Within r²SCAN+rVV10, the ligand transfer F* + HI → I* + HF, which hands I to a top Al atom (originally bonded to 3 O and 3 F) on F-terminated α-Al2O3(0001) (15.3 F/nm²) (A = 1.37 nm² per surface cell) is found to have a bond distance of the new I–Al bond in the final state of 2.59 angstrom.